Simulation summary

Compound & Symmetry & System & Method & Remark & Result \\
\hline
adsorbate-free GaP(110) & - & reaction Al(CH3)3(g) → Al(CH3)2* + CH3* (dissociative adsorption; Al(CH3)2 goes to the P atom and CH3 to the Ga atom) at two bonded surface atoms (bare Ga and bare P), 1.25 nm² cell & transition-state theory on rev-vdW-DF2//r2SCAN+rVV10 & r2SCAN+rVV10 missed its lab check on barriers & log10 surface reaction rate constant (s⁻¹, from the adsorbed state, 400 °C) 12.1; log10 surface reaction rate constant (s⁻¹, from the adsorbed state, 550 °C) 12.2; log10 surface reaction rate constant (s⁻¹, from the adsorbed state, 700 °C) 12.3 \\
Rh & Fm$\bar{3}$m, no. 225 & interstitial O atom (O$_{\mathrm{i}}$), most stable site, O next to 4 Rh & r2SCAN & - & smallest ħω of the three localized O modes in a rigid host lattice 75 meV; energy quantum of the second-highest of the three localised oxygen vibrations with the host held fixed 75 meV; highest vibrational mode energy ħω of O (host atoms fixed) 75 meV \\
gas-phase protolysis Ru(C2H5)Cp(CO)2 + HI → Ru(C2H5)I(CO)2 + CpH & - & - & ωB97X-D3(BJ) & - & R_Ru–C (reacting bond in reactant 1) 2.25 Å; Mayer bond index for the Ru-C bond that reacts in the first reactant 1.82; Hirshfeld charge of Ru in the first reactant 0.33 e; length of the reacting H–I bond in the second reactant 1.61 Å; second-reactant Mayer bond order for the H–I bond that undergoes reaction 0.99 \\
a 3-layer stack of MoSe2 in AbA BcB CaC stacking & - & sites lettered from the bottom, anions in capitals, doped by two symmetric gates, carriers at 300 K, atoms held fixed, steps are vacuum above minus below, each extrapolated to the plane midway between the outermost atoms & r2SCAN+rVV10 & this method missed its lab check & electrostatic potential jump at a sheet hole density of 3×10¹³ cm⁻² -45.0 mV; electrostatic potential jump at a sheet hole density of 1×10¹³ cm⁻² -77.0 mV; electrostatic potential jump at a sheet hole density of 0.3×10¹³ cm⁻² -91.6 mV; Δφ at zero carrier concentration -98.4 mV; potential step at an n-type carrier density of 0.3×10¹³ cm⁻² -85.2 mV; potential step at an n-type carrier density of 1×10¹³ cm⁻² -60.0 mV \\
pristine Ru(0001) & - & reaction HfCp(NMe2)3 → Hf(C5H5)(NMe2)2* + NMe2* (HfCp(NMe2)3 = (cyclopentadienyl)tris(dimethylamido)hafnium) at a full inhibitor layer of N,N-dimethylaniline (bound by PhNMe2 → C8H10N* + ½ H2; 1.9 per nm²), 1.57 nm² cell & r2SCAN+rVV10 & not checked against measurements; from a constrained structure, not a true saddle; the inhibitors move aside, over an unknown barrier & energy of the transition state with respect to the separated reactants 2.17 eV; ΔE‡ (from the adsorbed state) 3.03 eV; change in transition-state energy due to the inhibitor (inhibited − uninhibited, most favorable site on each) 4.65 eV \\
Al substituting for Si at the coincidence interface of C54 TiSi2(001) with Ru(0001) & - & one solute atom per 0.79 nm², matched at 1:3 surface cells, rotated by 29.9°, Ru strained by 2% and 1.4%, with a the shortest axis and c the longest & r2SCAN & not checked against measurements; an idealized interface, with no sites tried inside the Ru & E$_{seg}$ at the most stable segregation site, relative to a substitutional site in bulk TiSi$_{2}$ (negative if bound) -0.27 eV \\
perovskite-phase SrTiO$_{3}$ with 2 niobium substituted for titanium and 1 strontium vacancy for every 8 formula units & - & lowest arrangement found, stress-free, space group P2, pseudocubic axes a ≤ b ≤ c & PBEsol on r2SCAN+rVV10 geometries & not checked against measurements & average titanium Born charge along a 7.21 e; mean Ti BEC along b 7.21 e; mean Z*$_{cc}$(Ti) 6.62 e; average oxygen Born charge along a -3.19 e; mean O BEC along b -3.21 e; mean Z*$_{cc}$(O) -3.08 e \\
the reaction CH2NH2* → CH2* + NH2* on Al-terminated Al3Ti(110) & - & - & rev-vdW-DF2 & not checked against measurements & reaction energy E$_{rxn}$, non-interacting separate adsorbates -0.76 eV \\
dissociative electron capture by gaseous Mo(CO)4(PF3) to form the Mo(CO)3(PF3)⁻ anion and neutral CO & - & - & ωB97M-V//ωB97X-D3(BJ) & not checked against measurements & 0 K thermochemical threshold energy -0.19 eV \\
Si(111) with a full layer of H, one on each top Si atom & - & etch step Cl2(g) → Cl (on a further Si) + Cl (on a further Si), with the surface's Si-Si and Si-Si and Si-H parted (the first reaction of Cl2 near the Si-Si back bond of (*Si)2SiCl2; once the site has reacted with 1 HCl), 1.15 nm² cell & r2SCAN+rVV10 & this method missed its lab check on barriers; another bond may react more easily & ΔE‡ relative to the adsorbed state 0.64 eV; E$_{TS}$ − E$_{separated}$ reactants 0.39 eV; reverse activation energy 1.40 eV; E$_{a}$,overall (largest rise from any state to a later one) 0.64 eV \\
wurtzite Al$_{0.67}$Sc$_{0.33}$N with 4.17% Hf on the cation sublattice and 4.17% C on the anion sublattice & - & stress-free, one quasi-random Al30Sc16Hf2C2N46 cell, single domain & r2SCAN+rVV10 & this method missed its lab check & d33 28.6 pm/V; d31 -9.9 pm/V; d15 -1.8 pm/V; film piezoelectric modulus d33,f under substrate clamping, along c 14.85 pm/V \\
bare Ge(100), with buckled dimers (p(2×2)) & - & SiH2Cl2 adsorbed, 1.28 nm² cell & r2SCAN+rVV10 & - & energy change on adsorption of the intact molecule (negative if bound) -0.51 eV \\
Pca2₁ ZrO$_{2}$ with 12.5% Nb on cation sites and 6.25% N on anion sites & - & stress-free, one quasi-random Zr28Nb4O60N4 cell, uniform polarization reversal with oxygen crossing the cation planes, through Pbcm & r2SCAN+rVV10 & not checked against measurements & polarization switching barrier 113.1 meV per formula unit; end-point energy difference of the switching path (final minus initial) at fixed dopant arrangement 6.1 meV per formula unit; spontaneous polarization P$_{s}$ (half the switched charge along c) 66.0 μC/cm² \\
gas-phase ion-pair formation e⁻ + GaMe2(OH2) → GaMe2⁻ + H2O⁺ + e⁻ & - & - & ωB97M-V//ωB97X-D3(BJ) & not checked against measurements & 0 K thermochemical threshold energy 11.79 eV \\
Co native oxide surface model: wurtzite CoO(0001), 5.7 OH/nm², all bridging & - & reaction O-H* + Ru(EtCp)2 → O-Ru(EtCp)* + EtCpH (Ru(EtCp)2 = bis(ethylcyclopentadienyl)ruthenium) at a full inhibitor layer of acetylacetone (enol) (bound by Hacac + OH* → C5H7O2* + H2O; 2.8 per nm²), 1.40 nm² cell, gas at 10 Pa & transition-state theory on HSE06-D3(BJ)//r2SCAN+rVV10 & not checked against measurements; a higher saddle may lie on the way; an unconfirmed saddle; other bonds change too; with estimated vibrations & log10(k/s⁻¹) from the adsorbed state at 250 °C -30.4 \\
Sc$_{7}$P$_{3}$ & P6$_{3}$mc, no. 186 & - & rev-vdW-DF2 & not checked against measurements & ΔH$_{f}$(298 K) from Sc(s) and P(s, black), harmonic approximation -1.006 eV atom⁻¹ \\
pristine W(110) & - & (cyclopentadienyl)tris(dimethylamido)hafnium adsorbed on a full inhibitor layer of bis(dimethylamino)dimethylsilane (bound by SiMe2(NMe2)2 → SiC4H12N* + C2H6N*; 1.3 per nm²), less one molecule per cell,, 1.48 nm² cell, gas at 10 Pa & transition-state theory on rev-vdW-DF2//r2SCAN+rVV10 & not checked against measurements; with estimated vibrations & log₁₀ of the equilibrium fractional surface coverage of the undissociated molecule at 250 °C, reactions excluded -1.8 \\
Cu$_{2}$O & Pn$\bar{3}$m, no. 224 & interstitial H atom (H$_{\mathrm{i}}$), in its lowest form at each charge & DD-r2SCAN & not checked against measurements & (+1/0) thermodynamic transition level above the valence band edge 0.35 eV; dε(+1/0)/dP, referenced to the VBM -16 meV/GPa; linear pressure coefficient of E$_{CBM}$ − ε(+1/0) 36 meV/GPa \\
gaseous B(OEt)⁻ & - & doublet, in loosely held pieces, anion of: ethoxoboron & ωB97X-D3(BJ) & - & Hirshfeld partial charge on boron -0.42 e; Hirshfeld atomic spin population of boron 0.00 \\
interstitial O in amorphous In-Ga oxide (In:Ga = 2:1) & - & at a site where it rests at charge 0 as a peroxide ion, with O bonded to In at 2.14 Å, In at 2.15 Å, and O bonded to In at 2.27 Å, In at 2.28 Å, In at 2.63 Å & r2SCAN & a learned potential made the glass; not checked against measurements, and a related check on crystals missed; a single hole may be bound too weakly; one site in one model; includes a lasting rearrangement of the glass; a lower form of another sort isn't counted & effective correlation energy U -0.93 eV \\
gas-phase reaction InH2(tBu) → InH + isobutane & - & - & CCSD(T)//PBE0-D3(BJ) & not checked against measurements & reaction enthalpy at 298 K -46.9 kJ mol⁻¹ \\
a-C:H with 36 at.% H (modeled as C$_{96}$H$_{54}$) & - & one H2 molecule & r2SCAN on r2SCAN+rVV10 geometries & not checked against measurements; the glass is a bond-switching model & solution energy E$_{sol}$ at the lowest-energy site (gas-phase reference, negative = bound, median over 5 simulation cells) -0.03 eV \\
adsorption system of GaBr$_{3}$ on hydroxylated Al$_{2}$O$_{3}$(0001) (α phase), 15.3 bridging OH nm^-2 & - & coverage 0.73 per nm², intact & r2SCAN+rVV10 & not checked against measurements; counts from the monomer, though the vapour can be largely dimers & binding energy to the surface (negative if bound) -1.99 eV \\
oxygen vacancy in amorphous In–Ga–O (In:Ga = 1:5) & - & 180-atom sample no. 8 & HSE06 (relaxed in HSE06) + transition-state theory with r2SCAN prefactors & a learned potential made the glass; not checked against measurements & log10 D$_{eff}$ [cm²/s] (T = 100 °C, E$_{F}$ = CBM, trapping at q = 0) -21.5; log10 D$_{eff}$ [cm²/s] (T = 200 °C, E$_{F}$ = CBM, trapping at q = 0) -17.3; log10 D$_{eff}$ [cm²/s] (T = 300 °C, E$_{F}$ = CBM, trapping at q = 0) -14.5; log10 D$_{eff}$ [cm²/s] (T = 400 °C, E$_{F}$ = CBM, trapping at q = 0) -12.6 \\